Calculated properties

- Se6 Sn2 Ti1 (C2/m, monoclinic), -3.6% uniaxial strain along [010], other dimensions held: r2SCAN+D3(BJ) average nearest-neighbor distance 2.612 Å, shortest bond length from Se to its first coordination sphere 2.566 Å, maximum first-shell bond length around selenium 2.741 Å
- zinc-blende AlAs (F-43m, cubic), +4.5% shear strain between [001] and [110]: DFT (r2SCAN) average nearest-neighbor distance 2.437 Å, shortest bond length from Al to its first coordination sphere 2.437 Å, maximum first-shell bond length around aluminum 2.482 Å
- Mg2 O3 Zn1 (Immm, orthorhombic), +1.6% uniaxial strain along [001], other dimensions held: DFT (r2SCAN) average nearest-neighbor distance 2.107 Å, shortest bond length from Mg to its first coordination sphere 2.105 Å, maximum first-shell bond length around magnesium 2.124 Å
- Nb3Si5As (C2), on the lattice of Nb3Ge5As: DFT (r2SCAN) average nearest-neighbor distance 2.627 Å, ⟨d<sub>NN</sub>⟩ (Si site, 10-fold coordination) 2.796 Å
- Ag4 Cs1 K1 Rb2 Se4 (C2/m, monoclinic), on the lattice of Rb2CsKAg4Te4: hybrid DFT (HSE06) average nearest-neighbor distance 3.115 Å, ⟨d<sub>NN</sub>⟩ (Se site, 3-fold coordination) 2.789 Å
- Mg2 Pb3 S3 Se2 (R-3m, rhombohedral), +2% biaxial strain in the (10-10) plane, other dimensions held: hybrid DFT (HSE06) average nearest-neighbor distance 2.830 Å, shortest bond length from S to its first coordination sphere 2.705 Å, maximum first-shell bond length around sulfur 3.020 Å
- Ti3Cu4 (I4/mmm), +1% uniaxial strain along [001], other dimensions held: DFT (r2SCAN) average nearest-neighbor distance 2.580 Å, shortest bond length from Cu to its first coordination sphere 2.540 Å, maximum first-shell bond length around copper 3.114 Å
- Mn2VO4 (C2/m), on the lattice of Zn2VO4: DFT (PBEsol) average nearest-neighbor distance 1.902 Å
- MgZn4Se2Te3 (I-4m2), on the lattice of MgCd4Se2Te3: DFT (r2SCAN) average nearest-neighbor distance 2.730 Å, ⟨d<sub>NN</sub>⟩ (Zn site, 4-fold coordination) 2.752 Å
- WCo (Pmma), +1.5% biaxial strain in the (001) plane, other dimensions held: DFT (r2SCAN) average nearest-neighbor distance 2.587 Å, shortest bond length from W to its first coordination sphere 2.587 Å, maximum first-shell bond length around tungsten 2.755 Å
- MgCu2Ga (P4/mmm), +2.4% shear strain between [100] and [001]: DFT (r2SCAN) average nearest-neighbor distance 2.610 Å, shortest bond length from Ga to its first coordination sphere 2.610 Å, maximum first-shell bond length around gallium 2.879 Å
- CaScLi2Ga2 (P-3m1), on the lattice of CaScCu2Ga2: DFT (r2SCAN) average nearest-neighbor distance 2.662 Å, ⟨d<sub>NN</sub>⟩ (Li site, 7-fold coordination) 2.692 Å
- Ba3 Lu2 O6 (I4/mmm, tetragonal), on the lattice of Ba3In2O6: DFT (r2SCAN) average nearest-neighbor distance 2.252 Å, ⟨d<sub>NN</sub>⟩ (Lu site, 5-fold coordination) 2.130 Å
- Sr2ScAlO6 (Fm-3m), on the lattice of Sr2TiAlO6: DFT (r2SCAN) average nearest-neighbor distance 2.030 Å, ⟨d<sub>NN</sub>⟩ (Sc site, 6-fold coordination) 2.023 Å
- Ag2 Be1 Ge1 Te4 (I-42m, tetragonal), on the lattice of BeAg2SnTe4: DFT (r2SCAN) average nearest-neighbor distance 2.628 Å, ⟨d<sub>NN</sub>⟩ (Ge site, 4-fold coordination) 2.690 Å